Pb8SeSTe6 in P-1 by r2SCAN → mixing enthalpy with respect to C2/m Pb4STe3 and C2/m Pb4SeTe3 0.608 meV per atom